Calculated properties

Calculations on Pt4TeSe3 in P3m1, No. 156 with vdW-DF3-opt2 yield a volume of 21 Å³/atom.
Calculations on CaLu3CO3 in Pmmm, No. 47 with r²SCAN, from the optical spectrum yield a plasma energy of the free electrons of 4.29 eV.
Calculations on Cu2NiGeO4 in C2/m, No. 12 (temperature: 300) with Boltzmann equation in the hybrid HSE06 (remark: without scattering by spins) yield a mean lattice thermal conductivity in HSE06 at 300 K of 28.8 W/(m K), a lattice thermal conductivity in its worst direction at 300 K by the Boltzmann equation in HSE06 of 20.87 W/(m K) and a ratio of the best direction's lattice thermal conductivity to the worst's at 300 K by the Boltzmann equation in HSE06 of 1.95.
Calculations on CaSc4B4ON2 in P-3m1 (spin-orbit: if heavy) with phonons alone in r²SCAN, at 300 K yield a phonon-limited resistivity at 300 K in r2SCAN, with any correction for spin-orbit coupling of 26.02 μΩ cm and a mean free path of electrons at 300 K in r2SCAN, with any correction for spin-orbit coupling of 9.9 nm.